Formula  Symmetry  Case  Theory  Remark  Result
SnGeO4  Cmmm  +1.5% biaxial strain in the (010) plane  DFT-PBEsol  doubtful: the gap is so narrow that the bands may be inverted  hole effective mass m_h* harmonically averaged over directions 1.403 mₑ
ordered W0.75Mo0.25O3  No. 148  (11-20)-plane biaxial strain: +2%, cell clamped out of plane  DFT-PBE  doubtful  hole effective mass m_h* harmonically averaged over directions 1.882 mₑ; strain energy 16.66 meV atom⁻¹
Mo2SSe3  P-6m2  -1.5% biaxial strain in the (0001) plane, other dimensions held  DFT-PBEsol  -  hole effective mass m_h* harmonically averaged over directions 1.225 mₑ
BaCuSF  No. 129  cell parameters taken from BaCuSeF  r2SCAN+D3(BJ)  -  hole effective mass m_h* harmonically averaged over directions 1.154 mₑ
Zn4TeSe3  P-43m  -  DFT-PBEsol  -  hole effective mass m_h* harmonically averaged over directions 0.197 mₑ
Ag2TaNbO6  No. 148  -  PW91  -  hole effective mass m_h* harmonically averaged over directions 1.759 mₑ
Ba2SrHfTi2O9  No. 65  -  PBE+rVV10L  doubtful  hole effective mass m_h* harmonically averaged over directions 1.262 mₑ
CsLi3S2  P-3m1  -1% biaxial strain in the (0001) plane  DFT (r2SCAN)  -  hole effective mass m_h* harmonically averaged over directions 2.474 mₑ
Ba3SrTa2O9  No. 164  (0001) biaxial strain, ε = -4.5%  GLLB-SC  doubtful  hole effective mass m_h* harmonically averaged over directions 1.445 mₑ
ZrP2S6  No. 43  cell parameters taken from TiP2S6  DFT-PBEsol  -  hole effective mass m_h* harmonically averaged over directions 1.513 mₑ
SnZnS2  No. 187  P = 0.5 GPa  rev-vdW-DF2  -  hole effective mass m_h* harmonically averaged over directions 1.186 mₑ
AsI3  R-3  at 1 GPa  rev-vdW-DF2  -  hole effective mass m_h* harmonically averaged over directions 0.798 mₑ